We ran HSE06 on r²SCAN geometries on a Ga atom (bonded to 4 O; 2.51 Å from the defect) at interstitial H (charge -1; as a hydroxyl; nearest metals Ga at 2.5 Å, In at 2.7 Å, Ga at 2.8 Å, Ga at 3.0 Å and In at 3.1 Å) in non-crystalline In-Ga oxide of metal composition In:Ga = 1:2 (remark: such values missed their lab check; a learned potential made the glass; metals trap two of the electrons, and in HSE06 such forms are almost never as stable as charge +1; the sign means little, as η is near 1) and found that its ⁷¹Ga quadrupole coupling constant (C_Q) is -8.4 MHz. We ran r²SCAN with half a core hole on an O atom (neighbours In at 2.10 Å (which has 5 O), In at 2.12 Å (5 O), In at 2.33 Å (6 O), Zn at 2.46 Å (5 O)) in non-crystalline In-Zn oxide of metal composition In:Zn = 5:1 (defect-free, quenched sample 2, 1 eV broadening, energy scale calibrated to ZnO's measured peak) (remark: not checked against measurements; a learned potential made the glass) and found that its X-ray absorption cross-section σ at O K-edge peak 1 of 3 is 1.38 Mb, its σ_peak (O K-edge, 2nd of 3 peaks) is 0.81 Mb and its O K-edge XANES peak cross-section (peak 3 of 3) is 0.45 Mb. When an O vacancy filled by one H in amorphous In-Si-Zn oxide, In:Si:Zn atomic ratio 3:1:2 is calculated with HISS (remark: a learned potential made the glass; not checked against measurements), the σ(ΔE) over sites per H for vacancy filling from H₂(g), q_empty = 0, q_filled = +1, E_F = E_CBM is 0.63 eV and the σ(ΔE) over sites per H for vacancy filling from H₂(g), q_empty = +2, q_filled = +1, E_F = E_CBM is 0.40 eV. When an N atom (in C12H33N4Zr; bonded to H, 2 C and Zr; donating an H bond to O) of reacted Zr(NEtMe)4 (turned into C12H33N4Zr (with H from the slab, on O)) on non-crystalline Al₂O₃ carrying 7.2 OH per nm² of surface (coverage 0.45 per nm²) is calculated with r²SCAN+rVV10 (remark: one small patch, and a learned potential made the glass; the surface is metastable, as it has a lower form; other products may be lower), the bond length d(N-H) is 1.04 angstrom, the bond length d(N-C) is 1.48 angstrom, the bond length d(N-Zr) is 2.38 angstrom, the d(H···O) of the donated H-bond is 1.83 angstrom and the z coordinate relative to the highest non-hydrogen atom of the slab without adsorbate is 0.3 angstrom. We ran LDA on r²SCAN+rVV10 geometries on the short-circuited MoSi₂/o-Hf₀.₅Zr₀.₅O₂/MoSi₂ heterostructure (polar Pca2_1 phase, Si-terminated electrodes, all layers (001)-oriented) (8 cation planes thick, ordered alloy, tetragonal MoSi2 strained to fit the film, abrupt single-domain model, polarization counted from cubic fluorite) (remark: the same calculation in r2SCAN+rVV10 missed its lab check; includes any change in the interface's bonding) and found that its electron barrier change ΔΦ_n upon polarization switching (away from the electrode minus toward it) is -0.90 eV. When one Cd atom on free-standing monolayer 1H-WSe2 with O in place of one Se of the upper face (where it lands from above) is calculated with r²SCAN+rVV10, the Bader partial charge of cadmium is 0.16 e, the Hirshfeld spin moment of Cd is 0.00 μB, the M_tot is 0.0 μB and the minimum Cd–O separation is 2.65 angstrom. We ran r2SCAN meta-GGA on an In atom (bonded to 5 O; 3.36 Å from the defect) at an O vacancy holding two H (charge 0; as two H on metals; the missing O was bonded to 4 In; nearest metals In at 2.1 Å, In at 2.2 Å, In at 2.3 Å, In at 2.4 Å and Ga at 3.2 Å) in amorphous In-Ga-Zn-O (In:Ga:Zn = 4:1:1) (remark: such values missed their lab check, which had only other elements; a learned potential made the glass) and found that its ¹¹⁵In NQCC (C_Q) is 289 MHz and its quadrupole asymmetry parameter η is 0.42. When Y-doped InP (F-43m, 6.1×10²⁰ cm⁻³, 3.12% of In sites substituted) (periodic array of neutral dopants, at the undoped r2SCAN+rVV10 lattice, no spin-orbit coupling) is calculated with LAK on r²SCAN geometries (remark: not checked against measurements), the CB velocity ratio (doped/undoped, corrected for zone folding, at the E_F expected for 1 e⁻ per dopant) is 0.91, the spectral weight of the unfolded conduction band at the level corresponding to one electron per dopant is 87 %, the Y character of the conduction band at the Fermi level corresponding to one electron per dopant is 6.3 % and the wavefunction weight of the undoped conduction band on the replaced atom, at the nominal Fermi level for one electron per impurity atom is 1.9 %.